When Na₂Al₂TeS₃ (C2) is calculated with r2SCAN+rVV10, the volume is 24.5 Å³/atom.
When NdScSi (I4/mmm) is calculated with r²SCAN, the volume is 24.5 Å³/atom.
When cubic RuO₄ is calculated with r2SCAN+rVV10, the volume is 14.3 Å³/atom.
We ran r2SCAN+rVV10 on TlOsCl₅ (P-1) and found that its volume is 24.6 Å³/atom.
We ran r2SCAN+U+rVV10 on ScInVCl₆ (P-31c) and found that its volume is 27.5 Å³/atom.
We ran r²SCAN on AgPaS₃ (Pmc2₁) and found that its volume is 21.9 Å³/atom.
When Hf₂Ta₄Al₃C₃ (C2/c) is calculated with r²SCAN, the volume is 14.9 Å³/atom.
We ran r2SCAN+rVV10 on C₁₁H₁₅ClN₄O (P-1) and found that its volume is 9.1 Å³/atom.
We ran r²SCAN on Ti₂NiIrCu₂Ga₂ (P-4m2) and found that its volume is 13.4 Å³/atom.
When YAu₆Al (C2/m) is calculated with r²SCAN, the volume is 18.3 Å³/atom.
When SbPCl4F6 (P4/n) is calculated with r2SCAN+rVV10, the volume is 19.0 Å³/atom.
When MgIrAuZn (Pmmm) is calculated with r²SCAN, the volume is 15.0 Å³/atom.